{"compound": "cubic BAs", "space_group": "F-43m", "system": "interstitial Cl, charge +1", "method": "PBEsol", "remark": "from a small supercell, whose images affect the defect strongly", "distance from Cl to B (the nearest B) [Å]": 1.76, "distance from Cl to As (the nearest As) [Å]": 2.11, "distance from Cl to B (the 2nd nearest B) [Å]": 2.45, "distance from Cl to As (the 2nd nearest As) [Å]": 2.49}